Calculated properties

Compound & Symmetry & System & Method & Calculated largest spacing between adjacent energy levels near the Fermi level [eV] & Calculated E_LUMO − E_HOMO [eV] & Total spin moment ms of the cell [Bohr magnetons] & Largest atomic spin magnetic moment [Bohr magnetons] \\
\hline
F2Mn2OSe2Sr2 & I4/mmm & S_Se, 1 in 8 & B1WC & 2.406 & 2.406 & 0.000 & 4.391 \\